crystal; symmetry; system; theory; remark; result
Hf3PtCu2Zn3 intermetallic; P-62m; -; r2SCAN; -; electronic density of states near the Fermi level (within about 0.2 eV) 0.678 states/eV per atom
Hf2TiRu6Fe3C3; C2/m; -; vdW-DF2; doubtful: it includes the strain energy of another functional's geometry; enthalpy of formation -0.20 eV/atom
ScPdP; Pnma; -; PBEsol; -; softest optical mode frequency at q = 0 (negative if unstable) 89.15 1/cm
Ti3SiO8; P3m1; -; PBEsol; -; enthalpy of formation -2.99 eV/atom
BaTeI (010) surface; Immm; 16.2 Å slab; EV93; -; CBM depth below vacuum 3.12 eV
cesium potassium cadmium fluoride (CsK2CdF5); Immm; (100) face, 8.7 Å slab; r2SCAN; -; surface energy per unit area 0.33 J/m²
Ba3TaTi2O9; P-3m1; -; TASK; -; electronic density of states near the Fermi level (within about 0.4 eV) 0.232 states/eV per atom
TiTaCo3Cu intermetallic; R3m; neutral missing Ti atom, 24-site supercell, all Δμ = 0 relative to the elemental phases; r2SCAN+rVV10; -; formation energy 1.68 eV